First-principles data

When N2 dissociation (N2* → 2 N*) on Ir(211) with 9.1 preadsorbed NH per nm² (supercell area of 1.09 nm²) is calculated with RPBE//rev-vdW-DF2 (remark: not checked against measurements; the layer rearranges into a higher form than its reference, and a lower one may exist), the energy change of the surface reaction, each species adsorbed on its own is 1.88 eV. When interstitial Si in 4H-SiC (P63mc) (4H polytype, charge +1, spin 1/2, about C1 symmetry, nucleus: C with 5 Si at 1.86 to 2.04 Å, 2.0 Å from the atom with the most spin) is calculated with DFT-HSE06 (remark: this charge is never the stable one; probably depends on the cell's size; sensitive to the k-mesh), the integrated spin magnetization in the atom's Voronoi volume is 0.026 electrons and the integrated s spin density inside the atomic PAW sphere is 0.009 electrons. When an additional molybdenum atom in the amorphous Ta3N5 matrix (E_F = E_CBM − E_g/2) is calculated with DD-PBE0 on r²SCAN geometries (remark: not checked against measurements; a learned potential made the glass), the ground-state charge state is 6 e. We ran HSE06 ΔSCF on r²SCAN geometries on Te on As's site next to Zn on Ga's site in zinc-blende GaAs (F-43m) (charge 0, atom: As with 1 Zn at 2.41 Å and 3 Ga at 2.43 Å, 2.4 Å from the defect) (remark: such values missed their lab check; one k-point can split like atoms by about 0.3 eV) and found that its As 3d core-level shift (CLS) referenced to the ideal bulk crystal is -0.28 eV.